Computed values

When gaseous AuCl(CO) (name: carbonylchlorogold) is calculated with binary-encounter-Bethe (BEB) theory on G0W0 levels//ωB97X-D3(BJ) (remark: not checked against measurements), the total electron-impact ionization cross section at 12 eV is 0.457 Å², the total electron-impact ionization cross section at 15 eV is 1.97 Å², the total electron-impact ionization cross section at 20 eV is 4.56 Å², the total electron-impact ionization cross section at 30 eV is 8.38 Å², the total electron-impact ionization cross section at 50 eV is 11.5 Å² and the total electron-impact ionization cross section at 70 eV is 12.3 Å².
We ran binary-encounter-Bethe (BEB) theory on G0W0 levels//ωB97X-D3(BJ) on gaseous AlCl2(hfac) (name: dichloro(hexafluoroacetylacetonato)aluminium) (remark: not checked against measurements) and found that its total electron-impact ionization cross section at 12 eV is 0.0927 Å², its total electron-impact ionization cross section at 15 eV is 1.77 Å², its total electron-impact ionization cross section at 20 eV is 5.91 Å², its total electron-impact ionization cross section at 30 eV is 13.9 Å², its total electron-impact ionization cross section at 50 eV is 22.0 Å² and its total electron-impact ionization cross section at 70 eV is 24.9 Å².
When gaseous HfCl4(SMe2) (name: tetrachloro(dimethyl sulfide)hafnium) is calculated with binary-encounter-Bethe (BEB) theory on G0W0 levels//ωB97X-D3(BJ) (remark: not checked against measurements), the total electron-impact ionization cross section at 12 eV is 0.485 Å², the total electron-impact ionization cross section at 15 eV is 4.05 Å², the total electron-impact ionization cross section at 20 eV is 10.9 Å², the total electron-impact ionization cross section at 30 eV is 19.9 Å², the total electron-impact ionization cross section at 50 eV is 26.7 Å² and the total electron-impact ionization cross section at 70 eV is 27.7 Å².
When gaseous NiCl2(thf) (name: dichloro(tetrahydrofuran)nickel) is calculated with binary-encounter-Bethe (BEB) theory on G0W0 levels//ωB97X-D3(BJ) (remark: not checked against measurements), the total electron-impact ionization cross section at 12 eV is 0.544 Å², the total electron-impact ionization cross section at 15 eV is 2.74 Å², the total electron-impact ionization cross section at 20 eV is 7.03 Å², the total electron-impact ionization cross section at 30 eV is 13.6 Å², the total electron-impact ionization cross section at 50 eV is 19.6 Å² and the total electron-impact ionization cross section at 70 eV is 21.3 Å².
We ran binary-encounter-Bethe (BEB) theory on G0W0 levels//ωB97X-D3(BJ) on gaseous GeCl3(hfac) (name: trichloro(hexafluoroacetylacetonato)germane) (remark: not checked against measurements) and found that its total electron-impact ionization cross section at 12 eV is 0.132 Å², its total electron-impact ionization cross section at 15 eV is 1.84 Å², its total electron-impact ionization cross section at 20 eV is 6.87 Å², its total electron-impact ionization cross section at 30 eV is 16.1 Å², its total electron-impact ionization cross section at 50 eV is 25.5 Å² and its total electron-impact ionization cross section at 70 eV is 28.6 Å².
When gaseous RhCl2Br (name: bromodichlororhodium) is calculated with binary-encounter-Bethe (BEB) theory on G0W0 levels//ωB97X-D3(BJ) (remark: not checked against measurements; a ground state's spin is unsure), the total electron-impact ionization cross section at 12 eV is 0.698 Å², the total electron-impact ionization cross section at 15 eV is 3.03 Å², the total electron-impact ionization cross section at 20 eV is 7.08 Å², the total electron-impact ionization cross section at 30 eV is 12.1 Å², the total electron-impact ionization cross section at 50 eV is 16.0 Å² and the total electron-impact ionization cross section at 70 eV is 16.7 Å².
We ran binary-encounter-Bethe (BEB) theory on G0W0 levels//ωB97X-D3(BJ) on gaseous TiCl3(NSi2H6) (name: trichloro(disilylamido)titanium) (remark: not checked against measurements) and found that its total electron-impact ionization cross section at 12 eV is 0.209 Å², its total electron-impact ionization cross section at 15 eV is 3.20 Å², its total electron-impact ionization cross section at 20 eV is 9.24 Å², its total electron-impact ionization cross section at 30 eV is 17.2 Å², its total electron-impact ionization cross section at 50 eV is 23.0 Å² and its total electron-impact ionization cross section at 70 eV is 23.9 Å².